Relaxed structures from a DFT study of interstitial Zn near the interface of amorphous SiO2 on amorphous InGaZnO4 (model 2)

They can include metastable forms and reference structures, such as a clean host or a free molecule. Learned potentials proposed many of the starting structures, and made any amorphous part.

A periodic cell (Ga40In40O300Si70Zn41), relaxed in HSE06:
491
Lattice="11 11 0 -11 11 0 0 0 26.7144" pbc="T T T"
In -2.658 5.687 0.042
In 0.017 20.041 0.039
In 0.015 9.041 0.078
O -7.456 9.056 0.139
O 3.532 9.091 0.057
In -2.615 16.714 0.065
Zn 9.01 12.137 0.22
Zn -1.972 12.159 0.196
O -4.028 12.411 0.159
O 6.955 12.411 0.157
O -3.766 14.912 0.534
Zn -0.293 3.498 0.64
O -3.788 3.912 0.559
Zn -0.267 14.515 0.614
O -4.288 6.862 0.733
O 6.728 6.884 0.706
O -4.146 9.441 0.897
O 6.832 9.44 0.904
Zn -5.105 11.091 0.938
Zn 5.879 11.091 0.928
O 9.765 10.538 0.97
O -1.231 10.567 0.975
Ga -8.445 10.528 1.115
Ga 2.567 10.547 1.065
Zn 2.719 7.603 1.206
Zn 2.693 18.566 1.234
O -1.203 18.823 1.283
O -1.19 7.886 1.376
O 4.006 6.297 1.717
O -1.48 13.404 1.739
Zn 2.359 13.601 1.724
O 4 17.258 1.714
O -1.512 2.385 1.756
Zn 2.324 2.583 1.765
O 1.506 9.191 1.786
O -6.754 11.033 1.793
O 4.246 11.001 1.8
O 1.468 20.179 1.813
O 0.996 15.084 2.034
O 0.967 4.076 2.054
O -1.947 5.348 2.067
O 1.656 11.877 2.112
O -1.923 16.336 2.052
In 8.55 9.211 2.23
O -9.348 11.856 2.174
Zn -0.263 6.538 2.339
In -2.466 9.267 2.274
Zn -0.235 17.545 2.313
Zn -0.41 0.749 2.421
Zn -0.423 11.774 2.414
In -3.08 3.463 2.604
In -5.237 6.658 2.603
In 5.777 6.681 2.584
In -3.07 14.446 2.59
O 1.522 6.852 2.929
O 1.541 17.846 2.94
O 3.534 14.35 2.987
O -7.494 14.373 2.997
In 2.884 5.304 3.205
In 2.897 16.278 3.22
O -3.508 7.666 3.443
O 7.503 7.666 3.432
O 6.629 13.043 3.384
O -4.37 13.064 3.407
Ga -6.412 10.3 3.477
Ga 4.586 10.283 3.499
O 8.989 10.805 3.502
O -2.056 10.865 3.53
Ga 1.67 8.601 3.612
O -4.21 16.11 3.646
Ga 1.659 19.608 3.638
O -4.213 5.094 3.686
O -7.442 8.797 3.724
O 3.563 8.774 3.722
Ga -2.488 6.015 3.821
O -4.612 10.238 3.764
O 6.388 10.225 3.782
Ga -2.465 17.002 3.797
In 0.099 3.638 3.88
In 0.122 14.634 3.857
Zn -6.175 13.435 4.018
Zn 4.839 13.429 4.056
O 0.142 1.652 4.223
Zn 1.957 11.811 4.179
O 0.215 12.651 4.214
Ga 7.463 11.67 4.298
Zn -9.074 11.85 4.296
O -1.841 4.069 4.408
O 4.468 6.298 4.435
O -0.897 6.705 4.416
O -1.814 15.089 4.367
O 4.492 17.306 4.415
O -0.886 17.746 4.367
O -7.101 11.651 4.519
Ga -3.618 11.718 4.452
O 3.89 11.651 4.502
O 0.96 10.019 4.585
O 0.94 21.029 4.62
O 1.562 4.702 5.083
Zn -4.07 8.717 5.097
Zn 6.895 8.706 5.117
Zn -0.901 11.132 5.118
O 1.586 15.676 5.082
Zn 10.093 11.12 5.165
Ga -5.233 16.193 5.33
Ga -7.247 7.757 5.438
Ga 5.761 16.191 5.377
O 1.809 7.8 5.545
Ga 3.741 7.758 5.469
O 1.825 18.809 5.54
O 8.573 12.345 5.638
O -6.403 14.697 5.583
O 4.568 14.729 5.58
O -2.33 12.412 5.658
O -5.921 9.039 5.956
O 5.026 9.075 5.973
Ga 2.797 3.658 6.093
In 0.264 6.376 6.127
O 6.649 6.808 6.145
O -2.641 9.584 6.079
O 8.351 9.58 6.061
Ga 2.804 14.651 6.121
In 0.233 17.413 6.107
O -4.292 6.759 6.153
O -8.675 12.87 6.184
O -4.773 11.997 6.252
O 2.447 12.831 6.273
In -2.019 3.267 6.408
Ga 1.118 9.487 6.434
In -1.957 14.344 6.413
O -3.945 15.298 6.414
O -3.994 4.249 6.519
In -6.609 11.063 6.517
O 6.088 12.063 6.461
Ga 1.134 20.521 6.463
In 4.253 11.17 6.575
O -10.967 11.014 6.92
O 0.008 10.974 6.871
O -1.464 16.401 7.035
O 4.054 17.699 6.994
O -1.442 5.366 7.128
O 3.969 6.746 7.073
O -8.253 9.909 7.247
O -0.024 14.065 7.197
O -0.122 3.086 7.331
O 2.693 9.912 7.283
Zn 7.794 11.419 7.275
Zn -3.061 11.475 7.304
Ga 0.915 12.486 7.29
Zn -4.808 13.742 7.269
Ga -3.248 16.886 7.324
Ga 0.899 1.564 7.364
Ga -3.251 5.823 7.383
O -0.106 8.346 7.444
O -0.101 19.363 7.438
Zn -5.391 7.807 7.492
Zn 5.548 7.829 7.505
Zn 6.178 13.719 7.525
Ga -1.91 19.879 7.54
Ga -1.925 8.855 7.559
O 2.838 4.135 7.852
O 2.782 15.158 7.913
O -2.935 13.385 8.135
O 1.163 17.197 8.098
O 1.099 6.149 8.201
O 8.075 13.341 8.17
Ga 2.984 5.938 8.359
O -2.797 7.46 8.41
Ga 3.063 17.059 8.352
O -2.742 18.483 8.409
Zn 0.678 15.335 8.45
Zn -0.023 4.562 8.615
O -6.522 11.623 8.588
O 8.43 10.189 8.725
O 4.314 11.675 8.72
O -2.57 10.165 8.752
Zn -7.577 13.559 8.848
O -9.242 12.512 8.989
O 1.619 12.484 8.979
Zn 3.312 13.541 8.955
O -5.554 14.08 9.02
O -3.892 16.398 9.041
O -3.762 5.273 9.139
O -5.557 8.803 9.057
O 5.433 8.817 9.081
Ga 0.685 7.869 9.248
In 3.522 9.747 9.206
In -7.464 9.758 9.173
Ga 0.668 18.799 9.239
O 5.4 14.022 9.306
O 2.624 18.762 9.537
O 2.6 7.808 9.641
Ga -2.261 2.731 9.817
O 4.277 16.806 9.764
O -0.88 1.534 9.926
O 4.076 5.692 9.872
Ga -2.236 6.215 9.869
Zn 9.968 10.606 9.906
Ga -2.475 13.758 9.865
Ga -5.357 15.678 9.91
Ga -2.31 17.172 9.868
O 0.604 9.629 10.039
Zn -1.089 10.595 9.998
Ga 5.714 15.691 10.021
O 0.599 20.554 10.02
O -1.425 4.439 10.149
O -1.122 12.539 10.053
O -0.67 7.177 10.248
In -3.865 8.993 10.204
In 7.165 9.011 10.161
O -0.621 17.987 10.287
Ga 0.8 2.051 10.431
Ga 0.6 13.021 10.373
O 0.918 14.883 10.351
In -5.742 12.299 10.458
O -1.842 15.417 10.473
In 4.983 12.294 10.693
O 1.108 3.852 10.828
O -7.278 13.661 10.852
O 3.4 13.68 11.009
O -7.507 10.641 11.058
O -3.698 13.069 11.135
Ga 3.671 18.092 11.083
Ga 3.618 7.097 11.165
O -3.086 7.184 11.226
O 3.519 10.639 11.15
O -3.123 18.198 11.205
O -4.864 10.563 11.333
O 6.16 10.627 11.299
O 7.725 13.203 11.262
O 8.841 9.764 11.399
O -2.202 9.788 11.48
Ga 2.795 3.983 11.638
Ga 2.339 15.004 11.659
O -5.063 15.718 11.746
Zn -0.396 15.822 11.742
O -5.718 7.762 11.838
In -9.436 10.16 11.805
In 1.571 10.162 11.83
O 6.029 15.772 11.85
O 5.256 7.762 11.852
O 0.754 12.074 11.902
O 0.863 1.132 11.982
Zn -0.335 4.628 12.002
O 2.747 16.766 12.013
O 2.922 5.754 12.286
In -1.353 7.989 12.311
O -8.276 8.38 12.315
In 7.801 11.406 12.315
In -1.353 18.951 12.295
O 2.718 8.402 12.411
In -3.297 11.389 12.445
In -6.473 9.573 12.588
In 4.587 9.565 12.644
Zn -4.177 14.304 12.708
Zn 7.085 14.352 12.726
O -0.218 6.33 12.828
In -4.23 6.492 12.833
In -4.34 17.377 12.758
O 0.99 14.821 12.946
O -0.23 17.304 12.961
Zn 1.562 18.015 13.122
Zn 1.437 7.119 13.24
O 6.042 12.768 13.243
O 0.206 20.125 13.253
O 2.667 3.448 13.397
O 0.236 9.077 13.352
O -4.793 12.679 13.544
O -0.544 3.32 13.608
O -2.827 4.57 13.742
In 4.273 15.517 13.657
In 1.175 1.974 13.848
In 0.723 12.851 13.821
O -3.022 15.471 13.77
O -2.811 7.612 13.949
O -9.017 10.876 13.935
O 1.9 10.967 13.944
O -2.874 18.451 13.851
O -1.21 13.551 14.022
O 8.308 10.843 14.132
O -2.691 10.816 14.231
In 3.402 5.104 14.319
O -5.821 10.408 14.263
O 5.202 10.527 14.269
O -5.525 6.21 14.445
O 5.225 6.223 14.421
Si 0.844 20.923 14.549
Si 0.853 9.943 14.604
Si 5.404 12.078 14.593
Si -1.677 3.869 14.667
Zn 0.817 15.787 14.717
Si -5.568 11.899 14.758
Si -2.099 14.621 14.794
O 3.967 12.777 14.95
O 2.125 6.551 15.104
O -6.949 12.677 15.122
O 1.839 17.402 15.083
O -0.254 10.937 15.239
O 10.733 10.919 15.183
O 1.641 14.017 15.336
O -7.153 8.055 15.423
Si 9.174 10.507 15.408
Si -2.893 18.747 15.442
O -2.393 2.642 15.481
Si -1.828 10.593 15.522
Si -2.954 7.875 15.553
O 3.99 8.273 15.606
O 1.61 2.591 15.723
Si -5.794 7.219 15.693
Si 5.234 7.251 15.708
O 1.436 8.99 15.749
O 1.365 19.91 15.676
O -0.998 4.795 15.839
O 6.569 8.114 15.804
O -1.037 15.582 15.768
O -1.855 19.922 15.759
O -4.523 8.193 15.855
O 6.331 12.389 15.889
O -3.069 13.912 15.878
O -1.94 9.049 15.983
Si 3.074 13.638 15.971
Si 2.353 18.672 15.955
Si 2.491 7.826 16.055
Si -7.875 13.48 16.145
O 3.872 4.03 16.217
O -4.751 11.937 16.167
O 3.89 15.014 16.302
O -2.559 17.512 16.419
O -2.611 6.641 16.523
Si 7.8 12.668 16.499
O 8.625 11.298 16.687
O -2.213 11.535 16.761
Si -3.415 12.595 16.758
O -6.071 6.329 17.013
O 4.976 6.296 16.981
Si -1.559 5.59 17.137
Si -1.595 16.435 17.107
O 2.785 12.821 17.313
Si 4.755 15.789 17.431
Si 4.662 4.8 17.466
O 2.431 18.478 17.546
O 2.499 7.559 17.63
O -7.833 12.926 17.645
O 6.218 15.178 17.552
O -4.968 15.107 17.846
O 7.719 13.212 18.018
O -0.48 17.16 18.03
O -0.455 6.33 18.073
O -2.392 15.476 18.107
O -2.304 4.629 18.192
O -3.533 13.069 18.297
O 0.761 0.763 18.391
O 0.57 11.79 18.365
Si -3.575 3.71 18.512
Si 1.878 12.751 18.624
O 3.69 4.795 18.725
Si -3.652 14.63 18.651
Si -8.958 12.73 18.779
O 3.978 15.604 18.816
O 1.357 14.191 19.144
Si 2.536 18.846 19.109
Si 2.544 7.936 19.197
O -1.116 20.759 19.218
O 1.443 3.14 19.281
O -1.157 9.748 19.289
O -8.03 9.37 19.413
O 2.969 9.466 19.455
Si 10.875 11.023 19.541
Si -0.219 11.054 19.578
Si -0.191 17.506 19.615
Si -0.166 6.567 19.661
O 2.869 12.095 19.721
O 1.1 18.456 19.719
O 1.106 7.549 19.791
O -8.075 12 19.926
O 3.626 17.954 19.871
O 3.62 7.056 19.995
O 7.068 14.802 20.07
Si 3.772 5.475 20.198
O -3.745 14.831 20.23
Si 3.818 16.402 20.211
O -1.042 1.11 20.336
O -1.351 18.398 20.329
O 0.106 5.131 20.385
O -1.326 7.405 20.44
Si 2.557 10.685 20.438
O -1.161 12.119 20.368
O 0.043 16.094 20.389
Si -8.425 10.527 20.483
Si -1.713 19.968 20.544
Si 1.237 3.992 20.64
Si -1.72 8.964 20.631
O -10.022 10.466 20.599
O 0.962 10.603 20.606
Si 1.198 14.962 20.566
O 5.2 5.307 20.86
O 7.701 9.04 20.912
O 2.6 4.775 21.047
O -3.302 9.025 21.011
O 2.561 15.735 20.962
O 5.143 16.319 21.085
Si 6.417 15.404 21.418
Si -4.576 15.468 21.452
O 0.938 13.832 21.698
O 0.952 2.898 21.797
O 9.829 9.938 21.787
O -1.17 9.966 21.846
Si -1.627 11.569 21.826
Si 9.423 11.555 21.769
O -7.781 10.403 21.932
O 3.25 10.692 21.867
O 7.803 11.523 21.857
O -3.24 11.505 21.972
O -3.561 5.345 22.2
O 5.662 9.899 22.236
Si 7.256 10.004 22.17
Si -3.75 9.973 22.277
O 5.874 14.153 22.279
O -5.2 14.265 22.312
O -3.666 16.478 22.278
O -5.336 9.837 22.367
O -0.935 1.469 22.928
O -0.959 12.51 22.946
Si -6.61 10.575 23.007
Si 4.414 10.61 22.959
Si 0.466 13.267 23.134
Si 0.465 2.253 23.187
O -1.329 4.972 23.404
O -2.197 7.354 23.352
O -6.171 12.083 23.362
O -1.368 15.994 23.392
O -2.164 18.399 23.354
Si -2.714 5.815 23.486
O 4.914 12.039 23.509
Si -2.724 16.883 23.517
Si -5.741 13.599 23.649
O 7.844 9.712 23.66
Si 5.319 13.584 23.656
O -3.133 9.677 23.754
O -9.608 12.212 24.037
O 1.391 12.235 23.995
O 3.84 9.781 24.204
O -7.085 14.329 24.229
O 3.963 14.338 24.182
O 0.505 14.501 24.157
O 0.467 3.445 24.261
O 0.975 5.964 24.314
O 0.955 17.017 24.281
Si -2.11 8.59 24.395
O -7.121 9.896 24.367
Si -2.118 19.669 24.356
Si -0.202 4.871 24.524
Si -0.203 15.898 24.479
O 3.271 7.271 24.821
O -4.58 13.772 24.775
O 6.467 13.812 24.783
O 3.249 18.34 24.803
O -0.69 20.183 24.823
O -3.451 5.56 24.869
O -0.675 9.083 24.857
O -3.434 16.631 24.913
Si 4.015 8.631 25.31
Si 2.084 6.345 25.423
O 5.606 8.356 25.433
Si -6.979 8.653 25.374
Si 2.078 17.38 25.385
O -5.393 8.333 25.464
Si 1.205 12.29 25.622
Si 1.206 1.266 25.664
Si 3.464 14.522 25.703
Si 3.455 3.499 25.761
O -2.813 8.078 25.798
O 8.176 8.187 25.762
O 2.778 15.966 25.899
O 2.764 4.937 25.978
O -0.755 15.896 26.022
O -0.779 4.897 26.058
O -0.214 12.855 26.147
O -0.21 1.819 26.207
O 1.54 10.839 26.236
O 2.366 13.386 26.231
O -9.456 10.809 26.273
O -8.632 13.352 26.287
Si -4.648 13.865 26.395
Si 6.347 13.87 26.398
Si 6.763 8.232 26.523
O 1.339 7.15 26.602
Si -4.233 8.209 26.55
O 1.335 18.158 26.587
O -6.246 14.146 26.704
O 4.743 14.157 26.672
